Ca2PdPt4Ga3 (P-4m2, tetragonal) was studied in r2SCAN, where its hyperbolic spectral bandwidth Δ(ħω) equals 0.00 eV and its average interband contribution to Im(ε) in the 800–2500 nm range equals 44.

CrNiSb2 (P-3m1) was studied in r2SCAN, where its real part of the dielectric constant at a wavelength of 633 nm equals -1.8 and its imaginary part of the dielectric constant at a wavelength of 633 nm equals 19.

Within r2SCAN, Ba2Au2SnP (P-6m2, hexagonal) is found to have a Ba 5d projected DOS at the Fermi level (states/eV per Ba atom) of 0.37, an Au 5d projected DOS at the Fermi level (states/eV per Au atom) of 0.13, a Sn 5s projected DOS at the Fermi level (states/eV per Sn atom) of 0.025, a Sn 5p projected DOS at the Fermi level (states/eV per Sn atom) of 1.63 and a P 3p projected DOS at the Fermi level (states/eV per P atom) of 0.080.

CsRbAl2As2O7 (Imm2, orthorhombic) was studied in r²SCAN + SOC, where its spin splitting ΔEVB equals 0.00 meV and its SOC-induced conduction-band spin splitting equals 1 meV.